Calculated properties

ordered Ag2Si0.5Ge0.5SeTe2 (No. 8); HSE06; theoretical density 5.719 g/cc; mean NN distance 2.535 Å; a 7.560 Å; b-axis length 13.26 Å; cell length c 6.956 Å; angle β between the conventional lattice vectors a and c 90.51 °